Simulation summary

crystal  method  remark  thermodynamic threshold energy at 0 K [eV]
gas-phase dissociative ionization e⁻ + ZnH(NMe2) → Zn(NMe2) + H⁺ + 2 e⁻  PBE0-D3(BJ)//ωB97X-D3(BJ)  not checked against measurements  16.98